First-principles data

r²SCAN gives YTiRuO6 (space group P21/c) an incompressibility of 192 GPa.
r²SCAN+rVV10 predicts that Na2ScIn3Te6 (space group R-3m) has an incompressibility of 39 GPa.